Crystal & Space group & System & Method & Remark & Result \\
\hline
CH₂N(CH)CHC* ⟶ CH₂N(C)CHC* + H* at the Ni-terminated (100) facet of δ-phase Ni₂Si (lattice constants b < a < c) & - & - & RPBE//rev-vdW-DF2 & - & activation energy (E_a) relative to the adsorbed reactant state 0.96 eV \\
polar orthorhombic (Pca21) HfO₂ with Gd on 6.25% of the cation sites and compensating vacancies on 1.56% of the O sites & - & (111) epitaxial film, 0% biaxial strain, alloy modeled by one Hf₃₀Gd₂O₆₃ SQS & r2SCAN+rVV10 & - & mean Gd charge state from Bader partitioning, positive for electron loss 2.20 e; mean Hf charge state from Bader partitioning, positive for electron loss 2.73 e; mean O charge state from Bader partitioning, positive for electron loss -1.37 e \\
CCHCHCHCHC* dissociation to CCHCHCCHC* + H* at the (0001) surface of ruthenium & - & - & harmonic transition-state theory on optB88-vdW//rev-vdW-DF2 & the same calculation in rev-vdW-DF2 missed its lab check on barriers & decadic logarithm of the forward rate coefficient in s⁻¹ at 200 °C 8.3; decadic logarithm of the forward rate coefficient in s⁻¹ at 300 °C 9.2; decadic logarithm of the forward rate coefficient in s⁻¹ at 400 °C 9.8; lg(k_rev/s⁻¹) at 300 °C, site-normalised, unit coverages 6.0 \\
freestanding 1T-SnSe₂ monolayer with one Sb adatom & - & - & r2SCAN+rVV10 + SOC & a shallow level, mostly set by the cell's size; depends on the cell's size; such values missed their lab check & (+1/0) charge transition level above the VBM 0.74 eV; donor ionization energy (+1/0) 0.34 eV; defect level ε(+1/0) with respect to the vacuum level -5.56 eV \\
first transition state in the aqueous cleavage of the Si-N bond of Si(OH)3-NH2 (a cluster model of silicon nitride) by F⁻ & - & no further explicit waters, etchant at 1 mol/L, associative path; at this point: Si-F forms & B3LYP-D4/C-PCM & - & length of the Si–N bond to the leaving group 1.898 angstrom; magnitude of the unstable-mode frequency 165 cm^-1; silicon–fluorine separation along the forming bond 2.417 angstrom; attack angle relative to the bond to the leaving group 161 deg \\
CH₃C(O)CC(CH₃)O_ads → CH₃CCC(CH₃)O_ads + O_ads on aluminum-terminated RuAl(100) & - & - & RPBE//rev-vdW-DF2 & - & activation energy (E_a) relative to the adsorbed reactant state 1.41 eV \\
Ni₂AuSn₄ & R-3m & relaxed using the r2SCAN functional & r2SCAN + SOC & - & ballistic conductance per unit area across the (0001) plane 0.413 ×10¹⁵ S/m²; ballistic conductance per unit area across the (10-10) plane 0.662 ×10¹⁵ S/m²; ballistic conductance per unit area across the (11-20) plane 0.640 ×10¹⁵ S/m²; ballistic conductance per unit area across the (10-11) plane 0.659 ×10¹⁵ S/m² \\
InP(110) (initially clean) + 4.1 HCl(ads) per nm² & - & removal of one surface atom as InCl3(g), cell area 1.47 nm² & RPBE//r2SCAN+rVV10 & not checked against measurements; an upper bound & E_rem, lowest value among the sites found, any ligands sourced from the surface 2.53 eV \\
single Ti atom adsorbed on the Se side of free-standing 2H Janus MoSSe monolayer & - & - & r2SCAN+rVV10 & the same atoms are lower as another defect; not checked against measurements & neutral formation energy referenced to hcp Ti 3.04 eV \\
rhombohedral barium titanium oxide & - & gallium substitutional on titanium & r²SCAN & - & Bader charge of the Ga atom in charge state +1 2.01 e; Bader charge of the Ga atom in charge state -1 1.97 e \\
monoclinic zirconium oxide & - & nickel substitutional on zirconium, charge-state-specific ground-state geometry & r²SCAN & not checked against measurements & defect relaxation volume in charge state -2 at E_F = E_VBM 2.1 Å3; relaxation volume in charge state -2 with the Fermi level at the conduction band minimum 1.9 Å3 \\
NiSi (nickel monosilicide) & Pnma & N substituting for Ni in an off-center position & r2SCAN + defect scattering theory & not checked against measurements & Δρ_0,avg/c in the dilute limit 26.7 μΩ cm per at.%; a-axis residual resistivity per atomic percent in the dilute limit 17.4 μΩ cm per at.%; dilute-limit defect resistivity per at.% for current along b 25.1 μΩ cm per at.%; out-of-plane (c-axis) residual resistivity per at.%, dilute limit 37.7 μΩ cm per at.% \\